Computed values

DFT (r2SCAN) run on alpha-LiAlH4 (P21/c) finished: first-stage gravimetric H2 release capacity = 5.31 %